DFT results

When the reaction N-H* + BF3 → N-BF2* + HF (first ligand exchange) on β-phase Si$_3$N$_4$(0001) at coverages of 6.0 NH$_2$ nm⁻² and 6.0 NH nm⁻² (1.50 nm² surface cell) is calculated with r²SCAN+rVV10 (remark: this method missed its lab check on barriers; a lower path may exist), the transition-state energy above the adsorbed reactants is 1.62 eV, the relative energy of the TS (separated reactants = 0) is 0.15 eV and the reverse activation barrier E$_a$,r with respect to the adsorbed products is 0.43 eV.